Computed values

[SCAN] Po3Se4S2 [P1] (remark: doubtful: it includes the strain energy of another functional's geometry): alloy formation enthalpy from the C2/m parent compounds PoSe2 and PoS2 = 5.129 meV/atom
[PBEsol] LuGa4N5 [I4/m]: electron effective mass m* = 0.26 m_0
[HSE06] Zn4InGaO7 [P63/mmc], (11-20) plane strained biaxially by -3.6%: calculated minimum direct band gap = 2.824 eV
[PBE0] ordered Sn0.125Si0.875 [I-42m], under 1 GPa: calculated minimum direct band gap = 1.782 eV
[r2SCAN] InGaAlN3 [P3m1], under 2.5 GPa: calculated minimum direct band gap = 1.236 eV
[PBEsol] AgPbTeF [P4/nmm], under 6 GPa: volume per atom = 20 Å³ per atom
[WC] Sr6Se3TeS2 [C2/m] (remark: doubtful: it includes the strain energy of another functional's geometry): ΔH_f = -2.0 eV per atom
[r2SCAN+SOC] CaYPt2 [Fm-3m]: density of states within about 0.2 eV of the Fermi energy = 0.423 states/eV per atom, avg. Fermi velocity v_F = 7.956 10⁵ m/s